DFT results

atomic H adsorbed on Ru(10-15) precovered with 8.9 H per nm², 1.69 nm² cell
functional: rev-vdW-DF2
net Bader charge of the adsorbate: -0.23 e
adsorption-induced work function change: -0.01 eV
largest harmonic frequency of the adsorbed species: 1102 cm-1

MoCl5* on rutile SnO2(110) fluorinated with 4.7 on-top and 4.7 bridging F per nm², associative (non-dissociative) adsorption at 0.78 nm⁻²
functional: r2SCAN+rVV10
remark: the gap nearly closes, so it's sensitive to the cell and method
net Bader charge of the adsorbate: 0.50 e
vacuum-level change caused by the adsorbate: -1.44 eV
absolute value of the Hirshfeld magnetic moment on the adsorbate: 0.43 μB

octafluorocyclobutane adsorbed on GaN(0001), with NH2 on three in four of the top Ga atoms and NH3 on the rest, coverage 0.95 per nm², intact
functional: r2SCAN+rVV10
remark: the slab has an unscreened polarization field
net Bader charge of the adsorbate: -0.03 e
vacuum-level change caused by the adsorbate: 0.01 eV

NH2/Mo(321) with 1.8 acac nm⁻² preadsorbed, 1.67 nm² cell, acac: acetylacetonate
functional: rev-vdW-DF2
remark: the layer has a lower arrangement that the search missed
net Bader charge of the adsorbate: -0.53 e
adsorption-induced work function change: -0.11 eV
largest harmonic frequency of the adsorbed species: 3421 cm-1

atomic H adsorbed on Al/Sc-terminated Al3Sc(111) precovered with 6.9 Sc per nm², 1.16 nm² cell
functional: rev-vdW-DF2
remark: the program warned about an electronic state
net Bader charge of the adsorbate: -0.79 e
adsorption-induced work function change: -0.03 eV
largest harmonic frequency of the adsorbed species: 987 cm-1

cyclo[CH(SiI)CHCHCHCH] adsorbed on Co/Si-terminated CoSi2(110)
functional: rev-vdW-DF2
net Bader charge of the adsorbate: -1.05 e
ΔWF on adsorption, 1.21 nm² per adsorbate: -0.40 eV
largest harmonic frequency of the adsorbed species: 3092 cm-1

H adatom added to Al/Co-terminated CoAl(110) precovered with H at 6.6 nm⁻², 0.91 nm² surface supercell
functional: rev-vdW-DF2
net Bader charge of the adsorbate: -0.41 e
adsorption-induced work function change: -0.04 eV
largest harmonic frequency of the adsorbed species: 1127 cm-1

IrF6 adsorbed on Ir(211) precovered with 7.3 NH per nm², 1.09 nm² cell
functional: rev-vdW-DF2
remark: includes a transfer of charge that depends on the cell, and is probably overstated
net Bader charge of the adsorbate: -1.33 e
adsorption-induced work function change: 2.64 eV
largest harmonic frequency of the adsorbed species: 634 cm-1

Ni(acac)2 adsorbed on Al/Ni-terminated NiAl(110) precovered with 1.8 CH3CH(CH2)CH3 per nm², 1.64 nm² cell, acac: acetylacetonate
functional: rev-vdW-DF2
net Bader charge of the adsorbate: -0.94 e
adsorption-induced work function change: -0.45 eV
largest harmonic frequency of the adsorbed species: 3116 cm-1

surface-bound Hf(CH2) on (210)-oriented HfSi (silicon termination, axial lengths b < c < a)
functional: rev-vdW-DF2
net Bader charge of the adsorbate: 0.18 e
ΔWF on adsorption, 1.07 nm² per adsorbate: -0.38 eV
largest harmonic frequency of the adsorbed species: 3022 cm-1

CuI(ads) on θ-CuAl2(001) (Al-term., 6.8 CH3/nm² preadsorbed), 1.46 nm² surface supercell
functional: rev-vdW-DF2
remark: the surface itself rearranges; the layer rearranges into a higher form than its reference, and a lower one may exist
net Bader charge of the adsorbate: -0.82 e
adsorption-induced work function change: 0.41 eV
largest harmonic frequency of the adsorbed species: 273 cm-1

ZrCp(NMe2)3 adsorbed on bare β-Ga2O3(010), associative (non-dissociative) adsorption at 0.73 nm⁻²
functional: r2SCAN+rVV10
remark: the surface is metastable, as it has a lower form; a bond of the surface opens
net Bader charge of the adsorbate: 0.38 e
vacuum-level change caused by the adsorbate: -0.72 eV

CH3CH2CHC on Al/Ru-terminated RuAl(110)
functional: rev-vdW-DF2
net Bader charge of the adsorbate: -0.69 e
ΔWF on adsorption, 1.01 nm² per adsorbate: -0.40 eV
largest harmonic frequency of the adsorbed species: 3012 cm-1

SiH2CH3/C54-TiSi2(111) (Si termination, F precoverage 15.4 nm⁻²), 1.36 nm² surface supercell
functional: rev-vdW-DF2
remark: the surface itself rearranges; the layer rearranges into a lower form than its reference; the layer has a lower arrangement that the search missed; may include a further rebuilding of the surface
net Bader charge of the adsorbate: 0.43 e
largest harmonic frequency of the adsorbed species: 3046 cm-1

SiH2Cl adsorbed on Si-terminated tetragonal MoSi2(112) precovered with 3.6 (Cp) per nm², 1.65 nm² cell
functional: rev-vdW-DF2
remark: the search may have missed a lower arrangement of the layer
net Bader charge of the adsorbate: -0.12 e
adsorption-induced work function change: 0.21 eV
largest harmonic frequency of the adsorbed species: 2230 cm-1

PH3 adsorbed on GaAs(110) with one OH on each top Ga and one H on each top As, associative (non-dissociative) adsorption at 0.74 nm⁻²
functional: r2SCAN+rVV10
remark: the surface is metastable, as it has a lower form
net Bader charge of the adsorbate: 0.03 e
vacuum-level change caused by the adsorbate: -0.14 eV

Al(iPr-amd)I adsorbed on Al/Cu-terminated η2-CuAl(001) (axes b < c < a), iPr-amd: N,N'-diisopropylacetamidinate
functional: rev-vdW-DF2
net Bader charge of the adsorbate: -1.12 e
ΔWF on adsorption, 1.48 nm² per adsorbate: -0.26 eV
largest harmonic frequency of the adsorbed species: 3041 cm-1

atomic N adsorbed on AlN(0001), with three F for every four top Al atoms, coverage 1.00 per nm²
functional: r2SCAN+rVV10
remark: the slab has an unscreened polarization field; a bond of the surface opens
net Bader charge of the adsorbate: -1.07 e
vacuum-level change caused by the adsorbate: -0.41 eV
absolute value of the Hirshfeld magnetic moment on the adsorbate: 0.60 μB

H adatom on Si-terminated RhSi(011) (MnP type, b < a < c setting) with 8.2 I nm⁻² preadsorbed, 1.58 nm² surface supercell
functional: rev-vdW-DF2
net Bader charge of the adsorbate: -0.06 e
adsorption-induced work function change: -0.02 eV
largest harmonic frequency of the adsorbed species: 1947 cm-1

CoCp2 adsorbed on bare TiN(111), ending in Ti, associative (non-dissociative) adsorption at 1.08 nm⁻²
functional: r2SCAN+rVV10
remark: partly dissociated, with a bond stretched by over 18%; may include a change of the slab's magnetic state; the slab's magnetism is unchecked; the slab's magnetism is probably much exaggerated
net Bader charge of the adsorbate: -3.96 e
work function change upon adsorption: -1.07 eV
absolute value of the Hirshfeld magnetic moment on the adsorbate: 0.05 μB

Cl2 precursor or reactant on an unpassivated monoclinic HfO2(001) surface, associative (non-dissociative) adsorption at 0.95 nm⁻²
functional: r2SCAN+rVV10
remark: partly dissociated, with a bond stretched by over 18%; the surface is metastable, as it has a lower form; at best metastable, as a reacted form is lower in r2SCAN+rVV10; a bond of the surface opens
net Bader charge of the adsorbate: -0.39 e
vacuum-level change caused by the adsorbate: 0.06 eV

PF3(ads) on (Al,Rh)-terminated RhAl(110) with Al(CH3)(ads) already present at 5.9 nm⁻², 1.01 nm² surface supercell
functional: rev-vdW-DF2
remark: the layer rearranges into a higher form than its reference, and a lower one may exist
net Bader charge of the adsorbate: -0.18 e
adsorption-induced work function change: 0.09 eV
largest harmonic frequency of the adsorbed species: 775 cm-1

atomic Si adsorbed on Si-terminated Mo3Si(110) precovered with 14.8 Si per nm², 1.35 nm² cell
functional: rev-vdW-DF2
remark: the layer has a lower arrangement that the search missed
net Bader charge of the adsorbate: 0.10 e
adsorption-induced work function change: 0.03 eV
largest harmonic frequency of the adsorbed species: 267 cm-1

pyridine adsorbed on bare tetragonal W2N(001), of the β-Mo2N type, coverage 0.68 per nm², intact
functional: r2SCAN+rVV10
remark: the surface is metastable, as it has a lower form
net Bader charge of the adsorbate: -1.26 e
work function change upon adsorption: -0.18 eV

graphite(0001) surface with O2 adsorbed, associative (non-dissociative) adsorption at 0.77 nm⁻²
functional: r2SCAN+rVV10
net Bader charge of the adsorbate: -0.02 e
work function change upon adsorption: 0.07 eV
absolute value of the Hirshfeld magnetic moment on the adsorbate: 1.98 μB

WOCl4 adsorbed on Si-terminated tetragonal WSi2(112) precovered with 14.5 Si per nm², 1.24 nm² cell
functional: rev-vdW-DF2
remark: the surface itself rearranges; the layer rearranges into a lower form than its reference; the search may have missed a lower arrangement of the layer
net Bader charge of the adsorbate: -2.03 e
adsorption-induced work function change: 0.73 eV
largest harmonic frequency of the adsorbed species: 678 cm-1

CH2CH(O)CCH/Rh(100) adsorption system
functional: rev-vdW-DF2
net Bader charge of the adsorbate: -0.85 e
ΔWF on adsorption, 1.16 nm² per adsorbate: -0.46 eV
largest harmonic frequency of the adsorbed species: 2986 cm-1

H/NiSi2(111) (adatom, Si-terminated surface, preadsorbed Cl at 8.7 nm⁻²), 1.15 nm² surface supercell
functional: rev-vdW-DF2
remark: the surface itself rearranges
net Bader charge of the adsorbate: -0.51 e
adsorption-induced work function change: -0.09 eV
largest harmonic frequency of the adsorbed species: 1537 cm-1

SiHMe3 adsorbed on fluorinated anatase TiO2(101), with 5.2 terminal F and 5.2 bridging F per nm², coverage 0.86 per nm², intact
functional: r2SCAN+rVV10
remark: at best metastable, as a reacted form is lower in r2SCAN+rVV10
net Bader charge of the adsorbate: 0.05 e
vacuum-level change caused by the adsorbate: -0.28 eV

IrCl3 adsorbed on silicon-terminated IrSi(011) (lattice axes b < a < c) with a precoverage of 7.6 Si per nm², 1.57 nm² surface supercell
functional: rev-vdW-DF2
remark: an adsorbed state may be short-lived; it may split as it lands
net Bader charge of the adsorbate: -2.00 e
adsorption-induced work function change: 0.65 eV
largest harmonic frequency of the adsorbed species: 302 cm-1

AlH(CH3) adsorbed on Al-terminated Al3Ti(110) precovered with 3.6 CH3CH(CH3)O per nm², 1.4 nm² cell
functional: rev-vdW-DF2
remark: the layer rearranges into a higher form than its reference, and a lower one may exist
net Bader charge of the adsorbate: -0.17 e
adsorption-induced work function change: 0.20 eV
largest harmonic frequency of the adsorbed species: 2991 cm-1

atomic Ta adsorbed on Si-terminated TaSi2(10-12) precovered with 15.7 Si per nm², 1.53 nm² surface supercell
functional: rev-vdW-DF2
remark: the surface itself rearranges; the layer rearranges into a lower form than its reference; an adsorbed state may be short-lived; the layer is metastable
net Bader charge of the adsorbate: 0.75 e
adsorption-induced work function change: 0.05 eV
largest harmonic frequency of the adsorbed species: 193 cm-1